DFT results

compound  space group  case  functional  remark  result
quartz (SiO$_2$)  P3$_2$21  oxygen–oxygen complex (O$_{i}$–O$_{i}$), charge -1, spin 1/2, about C1 symmetry, nucleus: Si with 4 O at 1.59 to 1.63 Å, 3.21 Å from the atom with the most spin  hybrid DFT (HSE06)  the isotropic part lacks core polarization  principal ²⁹Si hyperfine value (smallest in size) 0.47 MHz; principal ²⁹Si hyperfine value (middle in size) 0.53 MHz; principal ²⁹Si hyperfine value (largest in size) -1.08 MHz
clean Si(001)-2×1  -  reaction AsH3(g) → AsH2* + H* (dissociative adsorption; AsH2 goes to the Si atom and H to the C atom) at the two atoms of one dimer (bare Si and bare C), 2.36 nm² cell  RPBE//r2SCAN+rVV10  r2SCAN+rVV10 missed its lab check on barriers  activation barrier (from the adsorbed state) 0.60 eV; transition-state energy (relative to the separated reactants) 0.41 eV; reverse barrier 2.44 eV
p-OSG (SiCOH) with 2 CH3 per 3 Si (cell composition Si$_{27}$C$_{18}$O$_{45}$H$_{54}$)  -  one Ne atom  r2SCAN+rVV10  not checked against measurements; the glass is a bond-switching model  solution energy at the lowest site (from the free gas, negative if bound, median over 5 cells) -0.11 eV; solution energy at the lowest site with zero-point energy (from the free gas, negative if bound, median over 5 cells) -0.11 eV
nitrogen incorporated in place of oxygen in a low-density amorphous InGaZnO$_4$ network (mass density 5.24 g/cm³)  -  O site, d(Ga–O) = 1.81, 1.85 Å and d(Zn–O) = 2.01 Å in the defect-free cell  DFT (r2SCAN)  a learned potential made the glass; not checked against measurements, and a related check on crystals missed; a single hole may be bound too weakly; one site in one model; may include the glass's own relaxation  transition level below conduction band (+1/0) 1.19 eV; transition level above valence band (+1/0) 0.16 eV
free-standing monolayer h-BN with a Stone-Wales defect and one adsorbed Pd atom  -  adsorbed state for incidence from below  r2SCAN+rVV10  this method missed its lab check; the atom heals the defect  height above the sheet's mid-plane -2.19 Å
inward hopping of H at the Ir (100) facet  -  θ_H = 1.7 atoms/nm², lowest surface minimum → lowest subsurface minimum ≤ 2.15 Å deep  RPBE on rescaled rev-vdW-DF2 geometries  the real surface reconstructs, unlike this one; not fully relaxed  overall barrier (without zero-point energy) 1.92 eV
4H-SiC(11$\bar{2}$0) with an adlayer of H  -  neutral Ge atom on Si's site, 1.07 nm² supercell  r2SCAN+rVV10  charges from the smooth valence density  Bader charge of the Ge atom (in the top atomic layer) 1.45 e; Bader charge of the Ge atom (in the second atomic layer) 1.49 e; Bader charge of the Ge atom (in the third atomic layer) 1.48 e; Bader charge of the Ge atom (in the fourth atomic layer) 1.49 e; Bader charge of the Ge atom (in the fifth atomic layer) 1.49 e
SrTiO$_3$  Pm$\bar{3}$m  cubic perovskite structure, in tension along [111], other stresses relaxed  DFT (r2SCAN)  in r2SCAN the structure is unstable, or nearly so, even before it's strained; run without spin, though a magnetic state lies lower at the highest stress  transverse strain (along [1-10], at 45% tensile strain) -5.3 %; transverse strain (along [1-10], at 47.5% tensile strain) -5.4 %; transverse strain (along [1-10], at 50% tensile strain) -5.6 %; transverse strain (along [1-10], at 52.5% tensile strain) -5.8 %; transverse strain (along [1-10], at 55% tensile strain) -6.0 %
layer of N,N'-dimethylacetamidinate adsorbed on Cu(111)  -  0.9 nm² cell, Me-amd: N,N'-dimethylacetamidinate  rev-vdW-DF2  -  work function (1.1 per nm²) 3.84 eV; mean Bader charge per adsorbate (1.1 per nm²) -0.45 e; work function (2.2 per nm²) 3.26 eV; mean Bader charge per adsorbate (2.2 per nm²) -0.50 e; work function (3.3 per nm²) 2.85 eV; mean Bader charge per adsorbate (3.3 per nm²) -0.52 e
reaction Ru(dmbd)(CO)3* + O* → Ru(CH3C(CH)C(CH2)CH3)(CO)3* + OH* on Ru(10-11)  -  dmbd: 2,3-dimethylbutadiene  rev-vdW-DF2  -  C-H distance in the transition state (breaking bond) 1.48 Å; H-O distance in the transition state (forming bond) 1.30 Å; magnitude of the transition state's imaginary frequency (rigid slab) 1591 cm-1; net Bader charge on the adsorbate in the transition state -1.85 e; zero-point correction to the forward barrier -0.16 eV
PtAg$_3$  Pm$\bar{3}$m  -  DFT (PBEsol)  -  lattice constant a 4.009 Å
In$_2$O$_3$ in the amorphous phase  -  O atom (neighbours In at 2.15 Å (which has 6 O), In at 2.18 Å (5 O), In at 2.23 Å (4 O), In at 2.43 Å (5 O); 2.9 Å from the defect) at an O vacancy (charge +1; the missing O was bonded to 3 In; nearest metals In at 1.9 Å, In at 2.0 Å, In at 2.9 Å, In at 3.6 Å and In at 3.7 Å)  DFT (r2SCAN)  not checked against measurements; a learned potential made the glass; it may ionize in a larger cell; this form is never the stable one in HSE06  isotropic ¹⁷O hyperfine coupling -46.0 MHz; principal ¹⁷O hyperfine value (smallest in size) -37.7 MHz; principal ¹⁷O hyperfine value (middle in size) -37.8 MHz; principal ¹⁷O hyperfine value (largest in size) -62.6 MHz